First-principles data

CuAg8 (No. 2), (001) surface, film 6.1 angstroms in thickness by PBEsol (remark: doubtful) → vacuum work function 4.33 eV
NiPdHf2Si4 (No. 6), Ge_Si (site 4 of 4), on 1 of 16 sublattice sites by PBEsol → ΔE_sub 0.16 eV